V3IrO9 in C2/c by r2SCAN+U => electronic dielectric constant 7.47, ε_ionic 4.11, refractive index 2.73, optical birefringence 0.141, normal-incidence reflectivity from ε_∞ 0.215, electronic polarizability 32.6 Å³ per formula unit